Computed values

Formula & Space group & Case & Method & Remark & Calculated lowest direct band-gap energy E$_{dir}$ [eV] \\
\hline
In4N3As & P3m1 & (11-20) surface, 7.3 Å film & PBEsol+D3(BJ) & - & 0.339 \\
Ga2STe2 & Imm2 & (100) surface, 10.3 Å film & DFT-HSE06 & - & 2.340 \\
(11$\bar{2}$0) RhCsSe$_{2}$ surface & R3m & 5.8 Å slab & DFT (LDA) & doubtful: the gap is so narrow that the bands may be crossed or inverted & 0.116 \\
(11$\bar{2}$0) ordered In$_{0.5}$Al$_{0.5}$Te surface & R3m & 10.1 Å slab & BEEF-vdW & - & 0.511 \\